Calculated properties

With LDA, we obtain for a 2D sheet of Hf$_{3}$SeS$_{5}$ (remark: doubtful: it includes the strain energy of another functional's geometry) an enthalpy of mixing from the two-dimensional end members HfS$_{2}$ and HfSe$_{2}$ of the same structure type of -1.903 meV atom⁻¹.
With vdW-DF-cx, we obtain for a sheet of HfSeS (remark: doubtful: it includes the strain energy of another functional's geometry) an enthalpy of mixing from the two-dimensional end members HfS$_{2}$ and HfSe$_{2}$ of the same structure type of 1.885 meV atom⁻¹.
Calculations on a 2D sheet of Hf$_{4}$SeS$_{7}$ with HSE06 (remark: doubtful: it includes the strain energy of another functional's geometry) yield an enthalpy of mixing from the two-dimensional end members HfS$_{2}$ and HfSe$_{2}$ of the same structure type of 0.444 meV atom⁻¹.